We ran r²SCAN+rVV10 on SiHMe3 adsorbed on bare Ru(0001) (coverage 0.99 per nm², intact) (remark: at best metastable, as a reacted form is lower in r2SCAN+rVV10) and found that its deformation energy of the surface is 0.03 eV, its deformation energy of the adsorbate is 0.08 eV, its interaction energy of the deformed adsorbate and surface is -0.68 eV and its nonlocal dispersion term of the adsorption energy is -0.43 eV.

When the homogeneous gas reaction SnCl4 + SiH3 → SnCl3 + SiH3Cl (abstraction route) is calculated with ωB97M-V//ωB97X-D3(BJ), the Eckart tunneling factor at the highest transition state (100 °C) is 1, the Eckart tunneling factor at the highest transition state (200 °C) is 1, the Eckart tunneling factor at the highest transition state (300 °C) is 1 and the Eckart tunneling factor at the highest transition state (400 °C) is 1.

When an O atom (bonded to 2 In and 1 Zn; 3.17 Å from the defect) at interstitial H (charge +1; as a hydroxyl; nearest metals Zn at 2.4 Å, In at 2.4 Å, In at 2.7 Å, In at 2.8 Å and In at 3.0 Å) in a-InGaZnO (In:Ga:Zn = 4:2:3) is calculated with HSE06 on r²SCAN geometries (remark: such values missed their lab check; a learned potential made the glass), the quadrupole coupling C_Q of ¹⁷O is -5.73 MHz.

When the gas-phase reaction SiCl3 → SiCl2 + Cl is calculated with a collision-limit estimate on CCSD(T)//PBE0-D3(BJ) (remark: not checked against measurements), the log10 of an upper bound on the high-pressure rate constant in s⁻¹ (200 °C) is -13.0, the log10 of an upper bound on the high-pressure rate constant in s⁻¹ (300 °C) is -7.9 and the log10 of an upper bound on the high-pressure rate constant in s⁻¹ (400 °C) is -4.3.

We ran r²SCAN ΔSCF on r²SCAN+rVV10 geometries on a Ga atom (in C2H6Ga; bonded to 2 C, and to 2 O of the surface) of reacted GaMe3 (split into C2H6Ga (on O) and CH3 (on Mo)) on Mo(110) with half a monolayer of O adsorbed at three-fold hollows in a (2×1) pattern (adsorption density 0.89 nm⁻²) (remark: its lab check passed, but had no case like this; its calibration, in a metal, may not carry over; other products may be lower) and found that its core-level Ga 2p3/2 binding energy (from the Fermi level, calibrated to one measured line) is 1117.45 eV.

When AlMe3 adsorbed on fluorinated α-Al2O3(0001), with 15.3 bridging F per nm² (coverage 0.73 per nm², intact) is calculated with r²SCAN+rVV10, the shortest nonbonded distance from adsorbate Al to surface F is 2.79 Å.

When a slab model of the orthorhombic Pca21 ZrO2 (001) surface (free-standing, 6 cation layers) (polar axis c, with 2 × (OH⁻ added on the positive face and H⁺ added on the negative face) per 27 Å² cell, faces named by its polarization as cut) is calculated with r²SCAN on r²SCAN+rVV10 geometries (remark: not checked against measurements; the film left that phase as it relaxed, and what it became depends on the search), the excess energy per surface area (mean of both faces, relative to the crystal and free H2O at 0 K) is 0.262 J/m² and the energy relative to the bulk monoclinic (P21/c) phase and free H2O at 0 K is 122.7 meV per cation.

When the reaction Sc(acac)2* → Sc(CH3C(O)CHC(CH2)O)(acac)* + H* on Al/Sc-terminated Al3Sc(111) (acac: acetylacetonate) is calculated with r²SCAN+rVV10//rev-vdW-DF2 (remark: this method puts whole depositions too far uphill), the reaction energy (each species adsorbed separately) is -0.15 eV.

When B on Si's site next to interstitial H in alpha-quartz SiO2 (P3221) (charge 0, C1 symmetry, local vibrational mode: the 2nd highest of 7) is calculated with DFT-r2SCAN (remark: its lab check passed, but had no case like this), the harmonic wavenumber is 1352 cm-1, the harmonic wavenumber (¹⁰B in place of ¹¹B at the defect's B) is 1389 cm-1 and the harmonic wavenumber (¹⁸O in place of ¹⁶O at an O 1.37 Å from the defect's B) is 1340 cm-1.

When Hf3Ir5B2 (P4/mbm, #127) (r2SCAN-optimized geometry) is calculated with HSE06 + Boltzmann transport with a constant mean free path (remark: the same calculation in r2SCAN missed its lab check; a component's sign depends on the scattering that is assumed; so anisotropic that a polycrystal's value can lie far from the mean; numerically unsure, as it hardly conducts in one direction), the ordinary weak-field Hall coefficient at 295 K (negative if electron-like) (field along a) is 0.470 ×10⁻¹⁰ m³/C, the ordinary weak-field Hall coefficient at 295 K (negative if electron-like) (field along c) is -138 ×10⁻¹⁰ m³/C and the ordinary weak-field Hall coefficient at 295 K (negative if electron-like) (averaged over directions) is -45.6 ×10⁻¹⁰ m³/C.

When an intermediate of the gas-phase silylation IrCl(CO)3 + Si2H6 → Ir(SiH3)(CO)3 + SiH3Cl (singlet, whose only reacting bonds are the old Ir-Cl and the new Ir-Si, off the path) is calculated with r²SCAN-D4//ωB97X-D3(BJ) (remark: not checked against measurements), the enthalpy at 298 K relative to the separated reactants is -89.2 kJ/mol.

When the reaction Ti(NH3)CpCl3* → Ti(HCl)(NH2)CpCl2* on N/Ti-terminated TiN(100) is calculated with harmonic transition-state theory on optB88-vdW//rev-vdW-DF2 (remark: the same calculation in rev-vdW-DF2 missed its lab check on barriers; probably too high; only an estimate, as no saddle converged), the log10 of the forward rate constant in s⁻¹ (200 °C) is -14.7, the log10 of the forward rate constant in s⁻¹ (300 °C) is -9.4, the log10 of the forward rate constant in s⁻¹ (400 °C) is -5.7 and the log10 of the backward rate constant in s⁻¹ (300 °C) is -0.4.

When gaseous LuH2⁻ (singlet, anion of: lutetium dihydride) is calculated with ωB97X-D3(BJ), the harmonic wavenumber (mode 1 of 3 in ascending order) is 349 cm-1, the harmonic wavenumber (mode 2 of 3 in ascending order) is 1253 cm-1 and the harmonic wavenumber (mode 3 of 3 in ascending order) is 1322 cm-1.

When the aqueous cleavage of the Si-O bond of SiH2(SiH3)-OH (a cluster model of silicon) by HF with H3O⁺ (with 3 extra water molecules treated explicitly, 1 mol L⁻¹ preassembled etchant, via an associative pathway) is calculated with PBE0-D3(BJ)/SMD//B3LYP-D4 (remark: this method missed its lab check), the Gibbs energy barrier at 25 °C (largest rise from the reactants or any minimum reached first) is 46.8 kJ/mol and the log10 of the Eyring rate per bond in s⁻¹ (25 °C, 1 mol/L of preassociated etchant) is 4.6.

We ran HSE06 on r²SCAN+rVV10 geometries on monoclinic (P21/c) Hf0.5Zr0.5O2 with N on 3.12% of the anion sites and compensating vacancies on 1.56% of the O sites (stress-free, one quasi-random Hf16Zr16O61N2 cell) (remark: not checked against measurements) and found that its calculated band gap (counting any defect levels) is 5.00 eV.

We ran ωB97M-V//ωB97X-D3(BJ) on the gas-phase dissociation ZnEt(tBu)⁻ → Zn(tBu)⁻ + C2H5 (remark: not checked against measurements; the ion is at best metastable) and found that its dissociation energy at 0 K is 1.46 eV.